Calculated properties

We ran PBEsol on the band of the Si-O stretch of OH bonded to Si (mixed with the bend of OH bonded to Si; motion of the slab's own bonds; one mode per cell) at the reacting site before the step Hf-O-H* + Zr(NMe2)4 → Hf-O-Zr(NMe2)3* + HNMe2 (earlier: HfCl4 binds at O-H and loses Cl as HCl, then H2O replaces the grafted group's Cl with OH, releasing HCl (three times)) on hydroxylated (101) face of α-cristobalite SiO$_{2}$ with 4.9 OH nm⁻² present as single silanols (computational cell 1.6 nm² in area) (remark: such values missed their lab check in r2SCAN+rVV10) and found that its band position (harmonic approximation) is 940 cm⁻¹.
When Ru migration by the vacancy mechanism in Ni2Al3 (space group P-3m1) (on Al's site, paired with a vacancy of Al) is calculated with r2SCAN, the q$_{Bader}$(Ru) at the transition state is -0.63 e, the transition-state ruthenium magnetic moment is 1.21 μ_B, the saddle-point relaxation volume is -3.6 Å³, the shortest Ru–Ni separation in the transition-state geometry is 2.38 angstrom and the shortest Ru–Al separation in the transition-state geometry is 2.57 angstrom.
We ran HSE06 ΔSCF on r²SCAN geometries on an In atom (with a share of the trapped electrons; neighbours O at 2.16, 2.16, 2.19 and 2.33 Å; nearest metal In at 2.93 Å; 1.87 Å from the defect) at an O vacancy (charge 0; the missing O was bonded to 3 In; nearest metals In at 1.5 Å, In at 1.9 Å, In at 2.7 Å, In at 2.8 Å and Zn at 2.9 Å) in In-Zn-O in the amorphous phase (In:Zn at. ratio 5:1) (remark: not checked against measurements; a learned potential made the glass) and found that its In 3d chemical shift in binding energy, referenced to the average of all In sites in the defect-free film is -0.08 eV.
We ran HSE06 on substitutional Se adjacent to substitutional S (SeSi–SSi) in diamond cubic Si (M$_{tot}$ = 1 μ_B at q = +1, M$_{tot}$ = 0 μ_B at q = 0) (remark: depends on the cell's size) and found that its offset ΔQ of the potential energy curve minima for charge states +1 and 0 is 0.47 amu^½ Å and its largest atom displacement on changing charge state, +1/0 is 0.02 angstrom.